Simulation summary

Compound, Case, Method, Remark, Result
amorphous indium gallium zinc oxide with an atomic ratio of In:Ga:Zn = 2:1:1, "O atom (bonded to 1 In, 1 Ga and 1 Zn at 1.81 to 2.05 Å), sample 1, generated by quenching, no defect introduced", r²SCAN, such values missed their lab check; a learned potential made the glass, ¹⁷O quadrupole coupling C_Q (eQV_zz/h) 5.44 MHz; quadrupolar asymmetry parameter ηQ 0.49
a-InGaZnO4 (cooling rate 3 K/ps), "O atom (bonded to 3 In; 3.06 Å from the defect) at interstitial H (charge -1; as H on metal; nearest metals In at 1.9 Å, Zn at 1.9 Å, Zn at 2.5 Å, In at 3.2 Å and In at 3.3 Å)", LAK on r2SCAN geometries, such values missed their lab check; a learned potential made the glass; usually not the lowest form at this charge; includes a lasting rearrangement of the glass, ¹⁷O quadrupole coupling C_Q (eQV_zz/h) 5.51 MHz
amorphous In-Ga-Zn oxide (In:Ga:Zn = 1:1:4), "O atom (bonded to 1 In and 3 Zn; 3.63 Å from the defect) at an O vacancy holding one H (charge +1; as H on metal; the missing O was bonded to 1 Ga and 3 Zn; nearest metals Ga at 1.7 Å, Zn at 1.9 Å, Zn at 2.5 Å, Zn at 2.6 Å and Zn at 3.2 Å)", HSE06 on r2SCAN geometries, such values missed their lab check; a learned potential made the glass; includes a lasting rearrangement of the glass, ¹⁷O quadrupole coupling C_Q (eQV_zz/h) -2.49 MHz
amorphous indium gallium zinc oxide with an atomic ratio of In:Ga:Zn = 3:1:1, "O atom (bonded to 4 In; 3.98 Å from the defect) at interstitial H (charge -1; as H on metal; nearest metals Ga at 1.7 Å, In at 1.8 Å, Zn at 2.7 Å, In at 3.2 Å and In at 3.3 Å)", HSE06 on r2SCAN geometries, "such values missed their lab check; a learned potential made the glass; usually not the lowest form at this charge; the sign means little, as η is near 1", ¹⁷O quadrupole coupling C_Q (eQV_zz/h) 2.04 MHz
non-crystalline In-Zn oxide of metal composition In:Zn = 1:3, "O atom (bonded to 2 In and 2 Zn; 3.19 Å from the defect) at an O vacancy holding one H (charge -1; as H on metal; the missing O was bonded to 1 In and 3 Zn; nearest metals Zn at 1.5 Å, Zn at 2.0 Å, Zn at 2.1 Å, In at 2.1 Å and In at 3.5 Å)", r²SCAN, "such values missed their lab check; a learned potential made the glass; it may ionize in a larger cell; metals trap two of the electrons, and in HSE06 such forms are almost never as stable as charge +1", ¹⁷O quadrupole coupling C_Q (eQV_zz/h) 2.91 MHz; quadrupolar asymmetry parameter ηQ 0.81
amorphous indium gallium zinc oxide with an atomic ratio of In:Ga:Zn = 1:1:2, "O atom (bonded to 3 In and 1 Zn at 2.01 to 2.19 Å), sample 3, generated by quenching, no defect introduced", r2SCAN with semicore states, such values missed their lab check; a learned potential made the glass, ¹⁷O quadrupole coupling C_Q (eQV_zz/h) -1.46 MHz
non-crystalline In-Zn oxide of metal composition In:Zn = 1:1, "O atom (bonded to 3 In and 1 Zn; 3.19 Å from the defect) at an O vacancy (charge +2; the missing O was bonded to 3 In and 1 Zn; nearest metals Zn at 2.1 Å, In at 2.4 Å, In at 2.6 Å, In at 2.7 Å and Zn at 2.8 Å)", HSE06 on r2SCAN geometries, such values missed their lab check; a learned potential made the glass, ¹⁷O quadrupole coupling C_Q (eQV_zz/h) -2.79 MHz
amorphous indium gallium zinc oxide with an atomic ratio of In:Ga:Zn = 1:3:6, "O atom (bonded to 1 In, 1 Ga and 1 Zn; 3.44 Å from the defect) at an O vacancy holding one H (charge -1; as H on metal; the missing O was bonded to 1 In, 1 Ga and 1 Zn; nearest metals Ga at 2.1 Å, Zn at 2.3 Å, Zn at 3.1 Å, In at 3.4 Å and Zn at 3.5 Å)", r²SCAN, "such values missed their lab check; a learned potential made the glass; it may ionize in a larger cell; metals trap two of the electrons, and in HSE06 such forms are almost never as stable as charge +1", ¹⁷O quadrupole coupling C_Q (eQV_zz/h) 5.34 MHz; quadrupolar asymmetry parameter ηQ 0.40
amorphous indium gallium zinc oxide with an atomic ratio of In:Ga:Zn = 3:1:2, "O atom (bonded to 1 Ga and 2 Zn; to 1 In, 1 Ga and 1 Zn without the defect; 3.96 Å from the defect) at an O vacancy (charge +2; the missing O was bonded to 1 In, 1 Ga and 2 Zn; nearest metals Ga at 1.9 Å, In at 2.4 Å, Zn at 2.4 Å, Zn at 2.9 Å and Zn at 3.0 Å)", r²SCAN, such values missed their lab check; a learned potential made the glass; includes a lasting rearrangement of the glass, ¹⁷O quadrupole coupling C_Q (eQV_zz/h) 3.39 MHz; quadrupolar asymmetry parameter ηQ 0.61
In2O3 in the amorphous phase, "O atom (bonded to 3 In; to 4 In without the defect; 3.14 Å from the defect) at an O vacancy (charge +2; the missing O was bonded to 3 In; nearest metals In at 2.1 Å, In at 2.1 Å, In at 2.3 Å, In at 3.5 Å and In at 3.6 Å)", r²SCAN, such values missed their lab check; a learned potential made the glass; includes a lasting rearrangement of the glass, ¹⁷O quadrupole coupling C_Q (eQV_zz/h) 3.41 MHz; quadrupolar asymmetry parameter ηQ 0.54
amorphous indium gallium zinc oxide with an atomic ratio of In:Ga:Zn = 4:2:3, "O atom (neighbours In at 2.06 Å (which has 5 O), Zn at 2.07 Å (4 O), In at 2.13 Å (5 O), In at 2.30 Å (6 O); 2.76 Å from the defect) at interstitial H (charge -1; as H on metal; nearest metals Zn at 1.7 Å, Zn at 1.8 Å, In at 2.4 Å, In at 3.2 Å and Ga at 3.2 Å)", HSE06 on r2SCAN geometries, "such values missed their lab check; a learned potential made the glass; usually not the lowest form at this charge; includes a lasting rearrangement of the glass; the sign means little, as η is near 1", ¹⁷O quadrupole coupling C_Q (eQV_zz/h) 2.18 MHz; quadrupolar asymmetry parameter ηQ 0.97
amorphous In-Zn oxide (In:Zn = 5:1), "O atom (bonded to 3 In and 1 Zn; 2.71 Å from the defect) at an O vacancy holding two H (charge 0; as two H on metals; the missing O was bonded to 3 In; nearest metals In at 2.0 Å, In at 2.1 Å, In at 2.3 Å, In at 2.8 Å and In at 3.3 Å)", LAK on r2SCAN geometries, such values missed their lab check; a learned potential made the glass, ¹⁷O quadrupole coupling C_Q (eQV_zz/h) -1.30 MHz